Calculations on tetragonal GaScBa2O4F2 (I4/mmm) with PBEsol yield an energy of mixing from BaGaO2F and BaScO2F in the P4/mmm structure of -25.50 meV/atom.